Simulation summary

According to HSE06 on r2SCAN geometries, an O atom (bonded to 2 In and 1 Zn; 3.72 Å from the defect) at an O vacancy holding one H (charge +1; as H on metal; the missing O was bonded to 2 In and 1 Ga; nearest metals Ga at 1.9 Å, In at 2.0 Å, In at 2.4 Å, Ga at 3.3 Å and Zn at 3.4 Å) in a-InGaZnO4 model prepared by cooling at 3 K/ps (remark: such values missed their lab check; a learned potential made the glass) has a quadrupole coupling C_Q of ¹⁷O of 4.85 MHz.